Calculated properties

Crystal & Case & Method & Remark & Log10 of the prefactor of the reaction from the adsorbed state in s⁻¹ (250 °C) & Log10 of the rate constant of the reaction from the adsorbed state in s⁻¹ (250 °C) \\
\hline
bare W(110) & reaction [C5H13O2Si]* + Mo(CO)6 → [C5H13O2Si]Mo(CO)5* + CO at a full inhibitor layer of trimethoxy(propyl)silane (bound by Si(nPr)(OMe)3 → SiC5H13O2* + CH2O* + ½ H2; 2.0 per nm²), 1.48 nm² cell, gas at 10 Pa & transition-state theory on r²SCAN+rVV10 & not checked against measurements; an unconfirmed saddle; with estimated vibrations & 10.0 & -5.7 \\
amorphous SiO2 with 4.1 OH per nm² & reaction O-H* + Ru(EtCp)(dmpd) → O-Ru(EtCp)* + Hdmpd (Ru(EtCp)(dmpd) = (2,4-dimethylpentadienyl)(ethylcyclopentadienyl)ruthenium) at a full inhibitor layer of butylphosphonic acid (bound by BuPO3H2 + OH* → PC4H10O3* + H2O; 3.4 per nm²), 1.45 nm² cell, gas at 10 Pa & transition-state theory on r²SCAN+rVV10 & not checked against measurements; from a constrained structure, not a true saddle; one patch of a glass that a learned potential made; the slab has a lower form; with estimated vibrations & 13.4 & -20.8 \\
clean TiN(100) surface & reaction RuCp2 → C10H9Ru* + H* (by C-H scission, on the surface's metal atoms; RuCp2 = bis(cyclopentadienyl)ruthenium) at a full inhibitor layer of butylphosphonic acid (bound by BuPO3H2 → PC4H10O3* + ½ H2; 5.6 per nm²), less one molecule per cell,, A = 1.78 nm², P = 10 Pa & transition-state theory on r²SCAN+rVV10 & not checked against measurements; from a constrained structure, not a true saddle; with estimated vibrations & 12.8 & -37.5 \\
Cu (111), bare & reaction HfCp(NMe2)3 → Hf(C5H5)(NMe2)2* + NMe2* (HfCp(NMe2)3 = (cyclopentadienyl)tris(dimethylamido)hafnium) at a full inhibitor layer of pivalic acid (bound by tBuCOOH → C5H9O2* + ½ H2; 3.4 per nm²), A = 1.48 nm², P = 10 Pa & transition-state theory on r²SCAN+rVV10 & not checked against measurements; a structure isn't fully relaxed; from a constrained structure, not a true saddle; the inhibitors move aside, over an unknown barrier; with estimated vibrations & 9.8 & -25.9 \\
amorphous Si3N4 with 4.3 NH2 and 4.3 NH per 100 Å² of surface & reaction [C2H3O2]* + Mo(C6H6)2 → [C2H3O2]Mo(C6H6)* + C6H6 at a full inhibitor layer of acetic acid (bound by AcOH + NH2* → C2H3O2* + NH3; 4.3 per nm²), A = 1.16 nm², P = 10 Pa & transition-state theory on r²SCAN+rVV10 & not checked against measurements; from a constrained structure, not a true saddle; its edge-sharing tetrahedra may be unusually reactive; one patch of a glass that a learned potential made; the slab has a lower form; the true top may be higher; with estimated vibrations & 12.2 & 4.7 \\
Mo (110), bare & reaction Mo(NMe2)4 → Mo(NMe2)3* + NMe2* (Mo(NMe2)4 = tetrakis(dimethylamido)molybdenum) at a full inhibitor layer of butanethiol (bound by BuSH → C4H9S* + ½ H2; 5.9 per nm²), A = 1.54 nm², P = 10 Pa & transition-state theory on r²SCAN+rVV10 & not checked against measurements; a surface atom is drawn up, over an unknown barrier; from a constrained structure, not a true saddle; with estimated vibrations & 9.4 & -61.6 \\
OH-terminated amorphous HfO2 (6.7 OH nm⁻²) & reaction Ta(NMe2)5 → Ta(NMe2)4* + NMe2* (with one of the surface's OH pulled off it and onto the Ta, so that the unit has no bond to the surface; Ta(NMe2)5 = pentakis(dimethylamido)tantalum), A = 1.19 nm², P = 10 Pa & transition-state theory on r²SCAN+rVV10 & this method missed its lab check on sticking probabilities; a lower, reacted state exists; one patch of a glass that a learned potential made; with estimated vibrations & 13.1 & 2.8 \\
bare Ru(0001) & reaction HfCpCl3 → Hf(C5H5)Cl2* + Cl* (HfCpCl3 = trichloro(cyclopentadienyl)hafnium) at a full inhibitor layer of acetic acid (bound by AcOH → C2H3O2* + ½ H2; 7.6 per nm²), less one molecule per cell,, 1.57 nm² cell, gas at 10 Pa & transition-state theory on r²SCAN+rVV10 & not checked against measurements; from a constrained structure, not a true saddle; the inhibitors move aside, over an unknown barrier; with estimated vibrations & 11.8 & -14.1 \\